First-principles data

Formula; Case; Theory; Remark; Quadrupole coupling C_Q of ¹⁷O [MHz]
amorphous In-Ga oxide (In:Ga = 3:1); "O atom (bonded to 3 In and 1 Ga; 2.81 Å from the defect) at interstitial H (charge -1; as H on metal; nearest metals In at 1.9 Å, In at 2.0 Å, Ga at 3.0 Å, In at 3.1 Å and In at 3.4 Å)"; HSE06 on r²SCAN geometries; "such values missed their lab check; a learned potential made the glass; usually not the lowest form at this charge; includes a lasting rearrangement of the glass"; -3.66